## I_Se point defect in suspended monolayer InSe
DFT-HSE06 results
remark: depends on the cell's size; such values missed their lab check
charge-state transition level (0/1-) referenced to the VBM: 1.99 eV
charge-state transition level (0/1-) under the CBM: 0.28 eV
(0/-1) charge transition level relative to the vacuum level: -4.45 eV

## clean W(110) surface, reaction C3H9Si* + H2O → C3H10Si + OH* at a full inhibitor layer of chlorotrimethylsilane (bound by SiMe3Cl → SiC3H9* + Cl*; 2.0 per nm²), surface cell area 1.48 nm², p = 10 Pa
transition-state theory on optB88-vdW//r²SCAN+rVV10 results
remark: r2SCAN+rVV10 missed its lab check on layers' densities and losses; includes a rearrangement of the surface; the products lie above the transition state
Arrhenius activation energy for reaction from the adsorbed state (250 °C): 0.29 eV
log k (base 10, k in s⁻¹) for the surface reaction from the adsorbed state at 250 °C: 9.9

## single Mo adatom on the Co(0001) surface alloy with 25 at.% Ag in the outermost layer
RPBE results
remark: functionals disagree on its spin; the added element's arrangement is assumed
adatom–Co bond length (shortest) at the lowest-barrier diffusion transition state: 2.23 Å
transition-state height above the clean surface's topmost atom, for the lowest-barrier hop: 1.26 Å
Bader charge at the transition state of the lowest-barrier hop: 0.41 e
absolute value of the Hirshfeld-projected spin moment on the adatom, easiest-hop TS: 3.19 μB

## gas-phase reaction CF3CHO → CF3CO + H
ωB97M-V//PBE0-D3(BJ) results
remark: not checked against measurements
298 K enthalpy of reaction: 384.6 kJ mol⁻¹

## molybdenum thermal ALD on the Mo(321) surface by alternating Mo(CO)6 and N2H4 pulses, doses: 10 Pa for 2 s then 100 Pa for 10 s, with 5 s purges
a mean-field microkinetic model on r²SCAN+rVV10//rev-vdW-DF2 (worse than guessing on published processes) results
remark: this model missed its lab check; every site acts as a step edge in the model; the model has no sink for the precursor's carbon, so any that stays limits growth; saturation is unsure, as dense layers rebuild the surface; no growth of Mo, with solid C favoured; that may be false, as this functional puts deposition too far uphill; the precursor alone deposits more if its residues can form a compound; a gap in growth may be false, as a full layer can jam in the model
net GPC (Mo, 200 °C): 0.00 atoms/nm²

## 180° DW on (10-10) in wurtzite-type CuI, zigzag IDB*, -3% biaxial strain in the c-plane
r²SCAN+rVV10 results
remark: not checked against measurements; small changes of the gap are unreliable
calculated bandgap (of a single domain, on the supercell's k-mesh): 1.7 eV
calculated bandgap (with the walls, on the supercell's k-mesh): 1.7 eV
VBM energy measured from the VBM of a single domain: -0.06 eV
ΔEc relative to a single domain: -0.13 eV

## polar orthorhombic (Pca21) Hf0.5Zr0.5O2 with La on 18.8% of the cation sites and compensating vacancies on 4.69% of the O sites, stress-free, one quasi-random Hf13Zr13La6O61 cell, single domain, axis 1 the long one and 3 along the polarization as counted from fluorite
DFT (LDA) results
remark: not checked against measurements
C11: 325 GPa
C22: 347 GPa
C33: 340 GPa
C23: 134 GPa
C13: 124 GPa
C12: 135 GPa

## non-crystalline InGaZnO4, O atom (bonded to 1 Ga and 3 Zn at 1.81 to 2.17 Å), undefected host, quenched structure no. 4
LAK on r²SCAN geometries results
remark: such values missed their lab check; a learned potential made the glass
¹⁷O quadrupole coupling constant (C_Q): 2.16 MHz

## diamond cubic silicon (Fd-3m), pair made of interstitial hydrogen and platinum at a substitutional site, charge -1, C1 but nearly Cs symmetry, local vibrational mode: the highest of 3, mainly a stretch of Pt-H
RPBE at r²SCAN's lattice results
remark: the ground state's spin is unsure
harmonic vibrational frequency (64-site supercell, single k-point): 1874 cm⁻¹

## Lu-doped layered hexagonal Al0.75Sc0.25N (12.5% of cation sites, layers held flat), σ = 0, single SQS configuration, Al30Sc12Lu6N48
HSE06 on r²SCAN+rVV10 geometries results
remark: not checked against measurements
ΔEv relative to wurtzite (anion alignment): 1.29 eV
CBM offset from the wurtzite phase with alignment at the anions: -0.54 eV

## bare (001) face of TiSi2 in the C54 structure (Strukturbericht notation), inhibitor layer of acetic acid (bound by AcOH → C2H3O2* + H*), 1.57 nm² supercell
r²SCAN+rVV10 results
remark: this method missed its lab check on layers' densities and losses; the slab has a lower form
saturation uptake per unit area, until sites run out or further molecules gain over 1.5 eV less than the first: 3.2 molecules per nm²

## polar o-phase (Pca21) Hf0.75Zr0.25O2 containing uncompensated O vacancies at a site concentration of 3.12%, zero external stress, single Hf24Zr8O62 SQS cell, concerted ferroelectric switching by O migration across the cation layers via Pbcm
DFT-PBEsol results
remark: not checked against measurements
ferroelectric switching barrier: 140.0 meV per formula unit
energy difference between the reversed and initial states at fixed dopant positions: 1.2 meV per formula unit
Psp (half the switching charge along c): 66.0 μC/cm²

## α-cristobalite SiO2(101) with 4.9 Q³ silanols/nm², surface O atom (bonded to H and Si, and to Al of the adsorbate; donating an H bond to O; 0.1 Å below the adsorbate-free surface's top heavy atom) beside the adsorbed product of the step O-AlMe2* + H → O-AlMe(CH2)* + H2 (earlier: AlMe3 monomer binds at O-H and loses Me as CH4), adsorbed at a surface density of 0.61 × 10¹⁴ per cm²
r²SCAN on r²SCAN+rVV10 geometries results
remark: the product may have lower forms
ground-state QTAIM charge of O: -1.52 e
final-state Bader charge of O, including the core-hole charge: -0.94 e

## face-centered cubic aluminum, fluorine hopping between interstitial positions, path: the lowest for long-range travel
RPBE results
activation energy for migration: 0.44 eV

## a-Ta2O5 (4.7 OH/nm²), reaction O-H* + RuO4 → O-RuO3(OH)*, surface cell area 1.27 nm², p = 10 Pa
transition-state theory on optB88-vdW//r²SCAN+rVV10 results
remark: r2SCAN+rVV10 missed its lab check on sticking probabilities; a lower path may exist; one patch of a glass that a learned potential made; the product can fall back, so it assumes a further step that takes 1 s; the slab has a lower form
log₁₀ of the net reaction rate per surface site (s⁻¹) at 150 °C, side reactions ignored: -18.3
log₁₀ of the net reaction rate per surface site (s⁻¹) at 250 °C, side reactions ignored: -17.4
log₁₀ of the net reaction rate per surface site (s⁻¹) at 350 °C, side reactions ignored: -16.7
log₁₀ of the net reaction rate per surface site (s⁻¹) at 450 °C, side reactions ignored: -16.2

## isolated slab with 6 metal-atom layers built from bulk ferroelectric Pca21 Hf0.5Zr0.5O2 in the (001) orientation, polar axis c, Hf and Zr in alternate planes, with 1 × (O replaced by N on the positive face and O replaced by F on the negative face) per 26 Å² cell
HSE06 on r²SCAN+rVV10 geometries results
remark: this method missed its lab check; the k-mesh can miss a band edge
bulk-referenced ionization potential of the positively polarized surface: 8.91 eV
ionisation energy from the bulk band edge (polarisation's negative face): 8.35 eV

## intermediate in the aqueous cleavage of the Si-Si bond of SiH(SiH3)2-SiH3 (a cluster model of silicon) by HF with acetic acid, 3 further explicit waters, etchant at 1 mol/L, its parts already together, associative path; at this point: adduct
ωB97M-V/SMD//B3LYP-D4 results
WBI(Si–Si_leaving): 0.81
IAO-derived charge of the silicon center: 0.32 e
leaving-silicon IAO charge: 0.19 e
bond order (Wiberg) of the new Si–F linkage: 0.24

## cubic gallium phosphide, pair made of interstitial hydrogen and cadmium incorporated on the gallium sublattice, charge 0, C3v symmetry, local vibrational mode: the highest of 4, mainly a stretch of P-H
DFT-r2SCAN results
remark: the neighbours' giving way would lower it by roughly 2%
v = 0 → 1 transition wavenumber in this mode's one-dimensional anharmonic potential: 2496 cm⁻¹
anharmonic first-overtone frequency: 4967 cm⁻¹
anharmonically corrected fundamental band position after H-to-D exchange: 1794 cm⁻¹
hydrogen-to-deuterium ratio of anharmonic vibrational wavenumbers: 1.391
relative anharmonic shift from the harmonic wavenumber: -1.6 %

## HfF4(100) with a single HfF4 unit added, reaction Hf* + F* + HCOOH(g) → Hf(HCOO)* + HF(g) at the added Hf atom (originally bonded to 6 F), 1.52 nm² surface cell
r²SCAN+rVV10 results
remark: not checked against measurements
energy of reaction for ligand uptake: -0.54 eV

## a-TiO2 (4.1 OH/nm²), reaction [C4H9O3P]H* + MoO2Cl2 → [C4H9O3P]MoO2Cl* + HCl at a full inhibitor layer of butylphosphonic acid (bound by BuPO3H2 + OH* → PC4H10O3* + H2O; 3.4 per nm²), 1.46 nm² supercell
rev-vdW-DF2//r²SCAN+rVV10 results
remark: not checked against measurements; from a constrained structure, not a true saddle; one patch of a glass that a learned potential made; the products lie above the transition state
ΔE‡ relative to the separated reactants: -0.19 eV

## TiO2 (anatase, 12 f.u.) with Ti partially replaced by 2 Zn and 4 Ta, most stable configuration found, cell and ions fully relaxed, P-1 symmetry
HSE06 on r²SCAN+rVV10 geometries results
remark: not checked against measurements
calculated bandgap: 4.2 eV

## adlayer of RuCp on Ru/Si-terminated CsCl-type RuSi(110), surface cell area 1.7 nm²
rev-vdW-DF2 results
Φ at 4.1 adsorbates per nm²: 3.63 eV
mean Bader charge per adsorbate at 4.1 per nm²: -0.19 e

## amorphous Ga-Zn oxide (Ga:Zn = 1:2), Zn atom (neighbours O at 1.87, 1.96, 2.02 and 2.05 Å; nearest metal Zn at 2.76 Å; 4.53 Å from the defect) at an O vacancy (charge +1; the missing O was bonded to 1 Ga and 3 Zn; nearest metals Zn at 1.6 Å, Zn at 1.9 Å, Zn at 2.2 Å, Ga at 3.2 Å and Zn at 3.2 Å)
DFT-r2SCAN results
remark: a learned potential made the glass; this form is never the stable one in HSE06
s-projected atomic spin population (PAW sphere): 0.005 electrons
p-orbital spin population in the atom's PAW sphere: 0.003 electrons
spin-up minus spin-down d occupation in the atom's PAW sphere: 0.001 electrons

## SnI2 + F⁻ channel of DEA to gaseous SnFI2
B2GP-PLYP-D3(BJ)//ωB97X-D3(BJ) results
remark: not checked against measurements
thermochemical threshold at 0 K: -0.29 eV